Computed values

- CrCo6Sn (space group P4/mmm): rVV10 (remark: doubtful) volume 12 Å³ per atom
- AlGa5YN7 (space group R3m): DFT (PBEsol) computed smallest direct gap 0.787 eV
- Cu7Rh (space group Fm-3m): DFT (PBEsol) Poisson's ratio (Hill average) 0.355, longitudinal speed of sound in a polycrystal 5.135 km/s, transverse speed of sound in a polycrystal 2.434 km/s, elastic Debye temperature 359.0 K
- In2CdPd3Y3 (space group Amm2): PET-OMat-S (machine-learned potential) formation energy -0.8 eV per atom